Computed values

F/Si(100)-(2×1) (1 ML, one F per dimer atom), surface Si atom (bonded to F and 2 Si, and to O of the adsorbate; 1.4 Å below the adsorbate-free surface's top heavy atom; one of 3 alike) beside reacted RuO4 (split into O2Ru (on Si) and 2 × O (on Si)), coverage 0.85 × 10¹⁴ cm⁻²; r2SCAN ΔSCF on r2SCAN+rVV10 geometries (remark: its lab check passed, but had no case like this; other products may be lower); EB(Si 2p3/2) (adsorbate-free surface E_vac = 0, calibrated to one experimental line): 107.46 eV; XPS chemical shift of Si 2p3/2 from the substrate component: 1.92 eV; Si 2p3/2 CLS in the initial-state approximation, relative to the substrate peak: 1.06 eV; ΔBE_final(Si 2p3/2) vs. substrate peak: 0.86 eV
β-Si3N4(10-10) with 4.5 NH2 and 4.5 NH per nm², surface Si atom (bonded to 3 N, and to O of the adsorbate; 1.8 Å below the adsorbate-free surface's top heavy atom) beside reacted O3 (split into H2NO (with NH2 from the slab, with no bond to the surface) and O2 (on Si)), coverage 0.76 per nm²; PBEsol ΔSCF on r2SCAN+rVV10 geometries (remark: its lab check passed, but had no case like this; other products may be lower); EB(Si 2p3/2) (adsorbate-free surface E_vac = 0, calibrated to one experimental line): 105.71 eV; XPS chemical shift of Si 2p3/2 from the substrate component: 0.26 eV
TiN(111), with a full layer of NH in the places of the next N, Si atom (in C4H13N2Si; bonded to H and 2 N, and to N of the surface) of the adsorbed product of the step N-H* + SiH(NMe2)3 → N-SiH(NMe2)2* + HNMe2, coverage 1.08 per nm²; PBEsol ΔSCF on r2SCAN+rVV10 geometries (remark: its lab check passed, but had no case like this; an idealized termination; the product may have lower forms; the hole is probably overscreened in this small cell); Si 2p3/2 binding energy (referenced to the Fermi level, calibrated to one measured line): 101.38 eV
clean 4H-SiC (112̄0), surface Si atom (bonded to 3 C, and to C of the adsorbate; 0.1 Å below the adsorbate-free surface's top heavy atom; Si-C 1.82 to 1.92 Å, Si-adsorbate C 1.91 Å) beside intact adsorbed aniline, coverage 0.93 × 10¹⁴ cm⁻²; PBEsol ΔSCF on r2SCAN+rVV10 geometries; EB(Si 2p3/2) (adsorbate-free surface E_vac = 0, calibrated to one experimental line): 105.37 eV; XPS chemical shift of Si 2p3/2 from the substrate component: -0.20 eV